Computed values

Q: What does DFT-r2SCAN give for an O atom (bonded to 2 In, 1 Ga and 1 Zn; 2.46 Å from the defect) at an O vacancy with two H 2.1 and 4.1 Å away (charge +2; as one H on metal and a hydroxyl; the missing O was bonded to 1 In and 2 Ga; the metals nearest to the vacant site are Ga at 2.4 Å, In at 2.5 Å, Ga at 2.6 Å, In at 3.2 Å and In at 3.3 Å) in amorphous In-Ga-Zn oxide (In:Ga:Zn = 3:2:1) (remark: not checked against measurements; a learned potential made the glass; without the cell's charged background, about 0.2 eV higher per unit of positive charge; with the core hole its sign may differ)?
A: The initial-state O 1s binding-energy shift (relative to its element's mean in the defect-free film) is 0.38 eV and the initial-state O 1s binding-energy shift (relative to the same atom without the defect) is 0.42 eV.

Task: estimate the LAK on r²SCAN geometries result for 3C-SiC (F-43m) with Be on 3.12% of the C sites (1.5×10²¹ cm⁻³) (periodic array of neutral dopants, at the undoped r2SCAN lattice, site symmetry -42m, no spin-orbit coupling) (remark: not checked against measurements; another form is close in energy, and other methods may prefer it; the valence band edge is ill-defined).
Answer: computed mean energy of the majority-spin Be p level in the gap (above the valence band edge) 0.42 eV, computed bottom of the majority-spin Be p level in the gap (above the valence band edge) 0.22 eV, computed top of the majority-spin Be p level in the gap (above the valence band edge) 0.70 eV, filling of the majority-spin Be p level in the gap 100 % and share on Be of the majority-spin Be p level in the gap 26 %

Q: What does DFT-HSE06 give for an Al vacancy near the interface of Si3N4 on the polar faces of Al0.25Ga0.75N (interface 1 (Si3N4 against metal-polar (0001) Al0.25Ga0.75N), 5.8 Å into Al0.25Ga0.75N, bonded to 4 N) (remark: one site in one model; a metastable level; the defect moves or rebonds away from this site; this method missed its lab check; includes rebonding)?
A: The vertical level above valence band of Al0.25Ga0.75N (charge +1 to 0) is 2.93 eV, the relaxation energy after the vertical transition (charge +1 to 0) is 1.88 eV, the vertical level above valence band of Al0.25Ga0.75N (charge 0 to +1) is 0.52 eV, the relaxation energy after the vertical transition (charge 0 to +1) is 0.52 eV and the mass-weighted displacement ΔQ between the charge states (+1/0) is 10.5 amu^½ Å.

Task: estimate the PW6B95-D3(BJ)//ωB97X-D3(BJ) result for the addition reaction WO2Cl2 + HBr → WO(OH)BrCl2 in the gas phase (remark: not checked against measurements).
Answer: reaction enthalpy at 298 K -39.3 kJ/mol

Q: What does collision theory for hard spheres 5 Å across give for the ligand-exchange pathway from TaHBr4 + AlH3 to TaH2Br3 + AlH2Br in the gas phase (remark: not checked against measurements; no saddle was found, and the real rate may be far lower; the pair may be trapped as a complex)?
A: The log10 of an upper bound on the rate constant in cm³ molecule⁻¹ s⁻¹ (100 °C, high-pressure limit) is -9.4, the log10 of an upper bound on the rate constant in cm³ molecule⁻¹ s⁻¹ (200 °C, high-pressure limit) is -9.3, the log10 of an upper bound on the rate constant in cm³ molecule⁻¹ s⁻¹ (300 °C, high-pressure limit) is -9.3 and the log10 of an upper bound on the rate constant in cm³ molecule⁻¹ s⁻¹ (400 °C, high-pressure limit) is -9.3.

Task: estimate the DFT-r2SCAN result for a N dopant on an O site paired with a Si antisite on the Hf site (NO–SiHf) in HfSiO4 (space group I4_1/amd, tetragonal) (charge 0, Cs symmetry, local vibrational mode: the 2nd highest of 3, mostly of atoms other than the defect's Si and N, in a phonon gap) (remark: its lab check passed, but had no case like this; may depend on the cell's size and k-points).
Answer: harmonic wavenumber 801 cm-1

Q: What does DFT-PBEsol give for Ni 4-mer on clean Si(100) reconstructed p(2×2) with buckled dimers (unreacted on the surface) (remark: the same calculation in r2SCAN+rVV10 missed its lab check; an atom lies within the surface; may include a change of the surface itself; the lowest form lies wholly beneath the top layer; rests on an intact structure that is metastable against reacting with the surface; the flat form may be barely stable, or a saddle; the flat form isn't level)?
A: The energy of the heaped or upright form less the flat-lying form is 1.73 eV.

Task: estimate the r²SCAN+rVV10//rev-vdW-DF2 result for Al(CH3)3 adsorbed on Al-terminated γ-TiAl(110) precovered with 3.7 CH3CH(CH3)O per nm² (1.37 nm² cell) (remark: the same calculation in rev-vdW-DF2 missed its lab check on clean surfaces; an adsorbed state may be short-lived; it may split as it lands; the search may have missed a lower arrangement of the layer; the slab's lower magnetic state isn't used).
Answer: adsorption energy (negative if bound) -0.41 eV

Task: estimate the DFT-HSE06 result for an oxygen vacancy (V_O) in the vicinity of the β-Ga2O3(-201)/amorphous SiO2 interface (6.1 Å into the β-Ga2O3 layer from interface 2, site with 4 gallium neighbours) (remark: one site in one model; a metastable level; not converged with the cell's size; an unsure charge correction; this method missed its lab check).
Answer: transition level above valence band of β-Ga2O3 (+2/+1) 3.51 eV, transition level below conduction band of β-Ga2O3 (+2/+1) 0.68 eV, transition level above valence band of amorphous SiO2 (+2/+1) 3.92 eV and transition level below conduction band of amorphous SiO2 (+2/+1) 3.55 eV

Q: What does LAK on r²SCAN geometries give for a Zn atom (bonded to 4 O; 3.87 Å from the defect) at interstitial H (charge +1; as a hydroxyl; nearest metals Zn at 2.5 Å, Zn at 2.5 Å, In at 2.6 Å, Zn at 2.9 Å and Zn at 2.9 Å) in amorphous In-Zn-O with In:Zn = 1:1 (remark: such values missed their lab check; a learned potential made the glass)?
A: The quadrupole coupling C_Q of ⁶⁷Zn is 26.7 MHz.

Q: What does optB88-vdW//rev-vdW-DF2 give for the loss of one H atom from adsorbed Mo(CH2CHCHCH2)3 to the Mo(110) surface, leaving Mo(CH2CHCHCH2)2(CH2CHCCH2)* and H*, at an oxygen precoverage of 11.4 atoms per nm² (cell cross-section 1.75 nm^2) (remark: the same calculation in rev-vdW-DF2 missed its lab check on clean surfaces' barriers; the layer has a lower arrangement that the search missed; the barrier may be far too high, as the path may not begin at the reactant's lowest pose; the layer rearranges into a higher form than its reference, and a lower one may exist; the clean surface was searched harder than the layer; it binds differently on the clean surface)?
A: The energy of the transition state less that on the clean surface, both relative to the gas is 4.52 eV.

Q: What does r²SCAN+rVV10 give for the band of the Si-O stretch of OH bonded to Si (mixed with the motion of the slab's own bonds; bend of OH bonded to Si; the 2nd highest in wavenumber of 3 such; 2 modes per cell) at the reacting site after the step O-H* + HfCl4 → O-HfCl3* + HCl on (10-10) surface of α-quartz SiO2 bearing 7.6 vicinal silanols per nm² (supercell cross-section 1.3 nm²) (remark: the product may have lower forms; less sure, as it couples to atoms that were held)?
A: The share of the named motion in the band is 54 %.

Q: What does optB88-vdW//rev-vdW-DF2 give for the reaction Mo(N(CH3)2)2* → Mo(N(CH3)2)* + N(CH3)2* on Mo/Si-terminated tetragonal MoSi2(110) (remark: this method puts whole depositions too far uphill)?
A: The reaction energy (each species adsorbed separately) is 0.95 eV.

Task: estimate the optB88-vdW on rev-vdW-DF2 geometries result for an ordered monolayer of the carboxylic acid C12H22O2 (R-COOH → RCOO* + H*, R = undec-10-enyl, H* on a surface anion) on bare monoclinic WO3(001) (remark: not checked against measurements; a small difference, which magnifies errors; at one density or more, protons moved, so the layer isn't quite the equation's product).
Answer: reaction energy per added molecule (on going from 1.84 to 3.69 per nm², negative if favourable) -2.7 eV

Q: What does PBEsol ΔSCF on r²SCAN+rVV10 geometries give for a C atom (in CHO2; bonded to H and 2 O) of the adsorbed product of the step OH* + HCOOH → O2CH* + H2O on hydroxylated wurtzite ZnO(0001) with a bridging OH density of 5.6 × 10¹⁴ cm⁻² (0.92 nm⁻² coverage) (remark: not checked against measurements; the slab has an unscreened polarization field; the product may have lower forms; less sure, as electrons probably drifted into a level that the hole pulls down)?
A: The core-level C 1s binding-energy shift (relative to C bonded to H and 2 O in gaseous HCOOH) is -3.86 eV.

Q: What does DFT-HSE06 give for a B dopant on a C site paired with a Cl dopant on a C site (BC–ClC) in 4H-SiC (4H polytype, charge +1, spin 1/2, on the hexagonal site of C and the quasi-cubic site of C, about Cs symmetry, nucleus: C with 4 Si at 1.88 to 1.89 Å, 4.36 Å from the atom with the most spin, mean of 2 alike)?
A: The isotropic ¹³C hyperfine coupling a is 23.1 MHz, the axial ¹³C hyperfine coupling b (A∥ = a + 2b) is 1.35 MHz, the net spin on the atom (in its Voronoi cell) is 0.015 electrons, the net s spin on the atom (in its PAW sphere) is 0.003 electrons and the net p spin on the atom (in its PAW sphere) is 0.007 electrons.

Q: What does DD-PBE0 on HSE06 geometries give for a Si dopant on an Y site (SiY) in cubic Y2O3 (charge state 0, total spin 1/2, Y site with CN = 6 (avg. Y–O 2.28 Å), point group ≈ C1) (remark: this charge is never the stable one)?
A: The net spin on all the O atoms is 0.38 electrons, the net spin on all the Si atoms is 0.01 electrons and the net spin on all the Y atoms is 0.62 electrons.

Q: What does r²SCAN+rVV10//rev-vdW-DF2 give for the splitting of surface-bound HCHO into surface-bound CH2 and one oxygen adatom on rhodium (111) precovered with methylcyclopentadienyl at an areal density of 1.9 nm⁻² (cell cross-section 1.57 nm^2) (remark: the same calculation in rev-vdW-DF2 missed its lab check on clean surfaces' barriers; the slab's lower magnetic state isn't used)?
A: The activation barrier from the adsorbed reactant is 1.10 eV and the reverse activation barrier from the separately adsorbed products is 1.43 eV.

Q: What does DD-PBE0 on HSE06 geometries give for Rh in an interstitial position (Rh(i)) in beta-Si3N4 (space group P6_3/m, hexagonal) (charge 0, spin 1/2, about C1 symmetry, nucleus: N with 3 Si at 1.74 to 1.76 Å and 1 Rh at 2.43 Å, 2.43 Å from the atom with the most spin)?
A: The isotropic ¹⁴N hyperfine coupling a is 3.07 MHz, the axial ¹⁴N hyperfine coupling b (A∥ = a + 2b) is 1.12 MHz, the quadrupole coupling eQVzz/h of ¹⁴N is -1.59 MHz and the net spin on the atom (in its Voronoi cell) is 0.014 electrons.

Q: What does rev-vdW-DF2 on r²SCAN+rVV10 geometries give for one Cl2 molecule on free-standing graphene with a six-atom pore (one ring) (fragments chemisorbed after dissociation) (remark: one such state, which may not be the lowest)?
A: The size of the largest atomic moment that opposes the main one (in its PAW sphere) is 0.49 μB and the size of the largest atomic moment (in its PAW sphere) is 0.49 μB.

Task: estimate the PBEsol on rescaled r²SCAN geometries result for an unsupported 1.08-nm-thick nanosheet with (0001) faces, made of Os (space group P6_3/mmc, hexagonal) (5 atomic planes, ordered array of 7.7 N adatoms per nm² on the upper surface, at 300 K, current flow in the [11-20] direction) (remark: not checked against measurements).
Answer: ballistic conductance per width (Fermi level shifted by -0.2 eV) 13.8 G₀/nm, ballistic conductance per width (Fermi level shifted by -0.1 eV) 14.6 G₀/nm, ballistic conductance per width (Fermi level shifted by +0.1 eV) 15.2 G₀/nm and ballistic conductance per width (Fermi level shifted by +0.2 eV) 15.2 G₀/nm

Q: What does DFT-r2SCAN give for an O atom (bonded to 2 In and 2 Ga; 3.80 Å from the defect) at interstitial H (charge -1; as H on metal; nearest metals Zn at 1.7 Å, In at 1.8 Å, Zn at 2.8 Å, Ga at 3.1 Å and In at 3.2 Å) in amorphous In-Ga-Zn oxide (In:Ga:Zn = 3:1:1) (remark: such values missed their lab check; a learned potential made the glass; usually not the lowest form at this charge)?
A: The quadrupole coupling C_Q of ¹⁷O is 4.51 MHz and the field-gradient asymmetry η is 0.44.

Q: What does PBE0-D3(BJ)//ωB97X-D3(BJ) give for the gas-phase proton-transfer reaction VCl4 + CH3OH → V(CH3O)Cl3 + HCl (remark: the same calculation in ωB97M-V missed its lab check on activation energies)?
A: The activation enthalpy at 298 K (from separated reactants, doublet path) is 10.0 kJ/mol.

Task: estimate the CCSD(T)//ωB97X-D3(BJ) result for the gas-phase silylation SiBr4 + SiH2Cl2 → SiHCl2SiBr3 + HBr (remark: not checked against measurements).
Answer: reaction enthalpy at 298 K 77.1 kJ/mol

Q: What does HISS give for oxygen vacancy with incorporated hydrogen near the interface between amorphous HfO2 and the amorphous InGaZnO4 beneath it (depth in a-InGaZnO4 = 6.3 Å, relative to interface 1) (remark: one site in one model; the glass itself may hold the carrier; the passivant doesn't stay bonded at the defect; includes a wider rearrangement of the stack; its depth differs with its charge; the same calculation in HSE06 missed its lab check)?
A: The transition level above valence band of amorphous InGaZnO4 (+3/+1) is 2.87 eV.

Task: estimate the r²SCAN+rVV10 result for one Re atom adsorbed on a monolayer of h-BN (unreacted on the surface) (remark: this method missed its lab check).
Answer: binding energy against the free atom (positive if bound) 0.22 eV

Q: What does harmonic transition-state theory on rev-vdW-DF2 give for TiI4* + H* → TiI3* + HI* on Al3Ti(110) (Al termination, precovered with 17.1 H per nm²) (cell cross-section 1.4 nm^2) (remark: this method missed its lab check on clean surfaces' barriers; the surface itself rearranges; the layer rearranges into a higher form than its reference, and a lower one may exist; an adsorbed state may be short-lived; it may split as it lands; close to its periodic image, so may depend on the cell's size; the search may have missed a lower arrangement of the layer; may be too fast, as any rise to the separated fragments isn't counted)?
A: The log10 of the forward rate constant in s⁻¹ (200 °C, per site at unit coverages) is -1.3, the log10 of the forward rate constant in s⁻¹ (300 °C, per site at unit coverages) is 1.2 and the log10 of the forward rate constant in s⁻¹ (400 °C, per site at unit coverages) is 3.0.

Task: estimate the DFT-r2SCAN result for a substitutional N dopant paired with a substitutional Sn dopant (NGe–SnGe) in α-Ge (at the measured lattice, charge +1, C3v symmetry, local vibrational mode: the 2nd highest of 2, 2-fold degenerate).
Answer: harmonic wavenumber 399 cm-1, harmonic wavenumber (64-site cell, one k-point) 403 cm-1 and harmonic wavenumber (¹⁵N in place of ¹⁴N at the defect's N) 387 cm-1

Task: estimate the PBEsol on HSE06 geometries result for a vacancy of O next to interstitial H in ZrSiO4 (space group I41/amd) (charge 0, spin 1/2, about Cs symmetry, nucleus: Si with 1 H at 1.47 Å and 3 O at 1.61 to 1.62 Å, 3.2 Å from the atom with the most spin) (remark: this charge is never the stable one; the isotropic part lacks core polarization).
Answer: isotropic ²⁹Si hyperfine coupling a -248 MHz and axial ²⁹Si hyperfine coupling b (A∥ = a + 2b) -6.09 MHz

Task: estimate the PBEsol on rescaled r²SCAN geometries result for the defect complex of As_Si with off-centre N_Ni in NiSi (space group Pnma, orthorhombic) (MnP structure, 96-atom host supercell, relaxed distance 3.14 Å, ideal site distance 2.39 Å, no common host neighbors, N with 3 Si and 1 Ni neighbors) (remark: not checked against measurements; may include binding to the vacancy beside N; the interaction reaches far, so further shells and periodic images may matter).
Answer: binding energy (positive if they attract) 0.255 eV

Q: What does DFT-r2SCAN give for Sn on Hf's site next to Sn on Hf's site in monoclinic HfO2 (space group P21/c) (charge -2)?
A: The Bader charge of O (one atom 3.1 Å from the defect's centre, the higher in value of 2 sorts there) is -1.29 e, the Bader charge of O (mean over 3 atoms 3.2 Å from the defect's centre) is -1.31 e, the Bader charge of O (one atom 3.5 Å from the defect's centre) is -1.34 e, the Bader charge of O (one atom 3.9 Å from the defect's centre) is -1.35 e, the Bader charge of O (one atom 4.1 Å from the defect's centre) is -1.33 e and the Bader charge of O (one atom 4.4 Å from the defect's centre) is -1.34 e.

Task: estimate the DFT-r2SCAN result for a Cd dopant on a Ge site (CdGe) in tetragonal GeO2 (global-minimum configuration found for each charge state) (remark: not checked against measurements).
Answer: relaxation volume (charge -1, Fermi level at the valence band top) 13.8 Å³ and relaxation volume (charge -1, Fermi level at the conduction band bottom) 5.5 Å³